{"compound": "CaCdSi", "space_group": "P4/nmm", "system": "in the CaMgSi lattice", "method": "r²SCAN", "remark": "doubtful", "resistivity at 300 K [μΩ cm]": 82.0}